Computed values

compound & symmetry & theory & density of electronic states at ε$_F$ [per eV per atom] \\
\hline
Sr$_3$Ca$_4$Bi$_4$ & #71 & r2SCAN+rVV10 & 0.33 \\
Zr4In2BN & P-3m1 & r2SCAN meta-GGA & 0.38 \\
La$_2$Pt$_6$ZnP & #59 & r2SCAN meta-GGA & 0.53 \\
La2Rh3Ir & R-3m & r2SCAN meta-GGA & 0.39 \\
Ni$_8$GaAs$_2$ & #71 & r2SCAN meta-GGA & 0.48 \\
Ni$_4$Pt$_3$ & #146 & r2SCAN meta-GGA & 1.13 \\
HfAg2Zn9 & R-3m & r2SCAN meta-GGA & 0.30 \\
platinum silicide & #129 & r2SCAN meta-GGA & 0.12 \\
La$_2$MgRh$_3$P$_4$ & #115 & r2SCAN meta-GGA & 0.34 \\
GdCu$_4$Ag & #216 & r2SCAN meta-GGA & 0.46 \\
La$_2$RhGe$_2$ & #12 & r2SCAN meta-GGA & 0.65 \\
La$_2$NiGa$_7$ & #115 & r2SCAN meta-GGA & 0.36 \\
BaIr$_2$Zn & #166 & r2SCAN meta-GGA & 0.67 \\
ScCu$_9$Sn$_2$ & #166 & r2SCAN meta-GGA & 0.50 \\
Ag$_5$Au & #189 & r2SCAN meta-GGA & 0.27 \\
CaCuAl$_4$ & #63 & r2SCAN meta-GGA & 0.24 \\
Ca$_5$Rh & #62 & r2SCAN meta-GGA & 0.65 \\
Rh$_3$Zn$_2$Ge$_2$ & #166 & r2SCAN meta-GGA & 0.47 \\
Ba$_2$ZnIn$_3$Ga$_4$ & #115 & r2SCAN meta-GGA & 0.35 \\
Pt$_3$AgP & #12 & r2SCAN meta-GGA & 0.32 \\
quadruple perovskite Mn₄Cu₃PrO₁₂ & Im3̄ & r2SCAN+U & 0.15 \\
Ca$_4$Au$_3$Si & #25 & r2SCAN meta-GGA & 0.53 \\
Pd$_2$CuZn$_3$ & #164 & r2SCAN meta-GGA & 0.29 \\
IrPdZnAl & P4mm & r2SCAN meta-GGA & 0.21 \\
Sc$_2$OsRh & #225 & r2SCAN meta-GGA & 0.48 \\
Pr$_3$Pd$_6$Sb$_5$ & #59 & r2SCAN meta-GGA & 0.43 \\
TiFe$_2$Rh & #216 & r2SCAN meta-GGA & 0.35 \\
HfPtCuAl & #216 & r2SCAN meta-GGA & 0.33 \\
Tl$_6$ReCl$_{12}$ & #148 & r2SCAN+rVV10 & 0.44 \\
Pd$_5$In$_2$Ga & #55 & r2SCAN meta-GGA & 0.38 \\
MoNi$_4$Cu$_2$ & #65 & r2SCAN meta-GGA & 0.71 \\
Sc$_2$RuGa & #123 & r2SCAN meta-GGA & 0.38 \\